DFT results

formula	space group	system	functional	remark	result
Ti3Co	Immm	+3% shear strain between [100] and [001]	DFT-r2SCAN	-	lowest optical-branch frequency at the BZ center (negative for an imaginary mode) 142.8 cm⁻¹
NbVFe2Sb2	P-4m2	-	DFT-r2SCAN	-	directionally averaged lattice thermal conductivity κ_L at 300 K 19.28 W/(m K); κ_L perpendicular to c at 300 K 20.31 W/(m K); lattice thermal conductivity parallel to c (300 K) 17.23 W/(m K); isotopically pure lattice thermal conductivity κ_pure at 300 K, averaged over x, y and z 19.42 W/(m K)
Cd2HgZn3Te6	P3m1	-	DFT-r2SCAN	-	lowest optical-branch frequency at the BZ center (negative for an imaginary mode) 18.41 cm⁻¹
In3Ga2As5	R3m	-	SevenNet-l3i5 (machine-learned potential)	-	lowest optical-branch frequency at the BZ center (negative for an imaginary mode) 33.72 cm⁻¹
Sr3CaS4	P4/mmm	-	PBEsol+D3	-	heat of formation -2.41 eV/atom
Ag2AlGaS2Te2	P1	-	optB86b-vdW	-	volume per atom 25.6 A^3/atom
TiAgGa2	P4/mmm	-	DFT-r2SCAN	-	volumetric mass density 7.713 g/cc; average nearest-neighbor distance ⟨d_NN⟩ 2.792 Å; lattice parameter a 4.085 Å; c lattice constant 3.807 Å; average nearest-neighbor distance at the 12-coordinate Ti site 2.824 Å
RuGaGe	F-43m	-	HISS	without LO-TO splitting	maximum zone-center phonon frequency (no LO-TO splitting) 188 cm⁻¹